DFT results

Task: estimate the r2SCAN result for TiTa₇ (P4/mmm) (constrained to the TiW₇ lattice).
Answer: density of states within about 0.2 eV of the Fermi level 1.315 states/eV per atom

Q: What does r2SCAN+rVV10 give for rhenium ditelluride (P6̄m2) (remark: without LO-TO splitting)?
A: The highest zone-center phonon is 226 cm-1.

Q: What does PBEsol give for Mn₄GaAl (Cmmm)?
A: The formation energy is -0.2 eV/atom.

Task: estimate the HSE12s result for ZrMo₂SiC₄ (P3m1).
Answer: density of states within about 0.2 eV of the Fermi level 0.253 states/eV per atom

Task: estimate the r2SCAN result for Ba₂Ag₄InPb₃ (P4̄m2).
Answer: volume 28 Å³/atom

Task: estimate the LDA result for NiCo₆Al (P4/mmm).
Answer: density of states within about 0.2 eV of the Fermi level 1.431 states/eV per atom, spin polarisation near the Fermi level -56.22 %, largest spin moment on one atom 1.519 μB, magnetocrystalline anisotropy (positive for an easy axis) 0.009 meV/atom, magnetocrystalline anisotropy per volume (positive for an easy axis) 0.139 MJ/m³ and orbital moment of the most magnetic element 0.065 μB

Task: estimate the PBEsol result for A15 Ta₃Sb (remark: doubtful: the average over energy may be far from the value at the Fermi level itself, and can even change the other way).
Answer: density of states within about 0.2 eV of the Fermi level 0.365 states/eV per atom

Task: estimate the r2SCAN+D3(BJ)-ATM result for beta-molybdenum monoboride (under uniaxial strain of -1.6% in the [010] direction).
Answer: energy relative to the unstrained cell 3.764 meV/atom and uniaxial stress, positive in tension -7.457 GPa

Q: What does HSE06+D3(BJ) give for YCu2As2Te2O4 (I4/mmm) (remark: doubtful: it includes the strain energy of another functional's geometry)?
A: The formation energy is -1.3 eV/atom.

Q: What does LDA give for NaCu₂VS₄ (P4̄2m) (under uniaxial strain of -1.2% in the [110] direction)?
A: The electron effective mass is 2.57 m_e.

Task: estimate the r2SCAN+rVV10 result for RbKSrCr₂O₈ (R3m) (+3% (0001) biaxial strain).
Answer: theoretical band gap 3.2 eV

Q: What does r2SCAN give for Cu5Zn4Pb (P4/mmm)?
A: The volume is 14 Å³/atom.